When GdTmCl₆ [No. 5] is calculated with r2SCAN+rVV10, the total magnetic moment without the Tm 4f contribution is 7 μB per formula unit and the net magnetisation with the 4f moments on Tm omitted is 0.34 T.